DFT results

Q: What does r2SCAN meta-GGA give for CaCu5-type LaNi5?
A: The net magnetic moment μ is 0.3 μB per atom.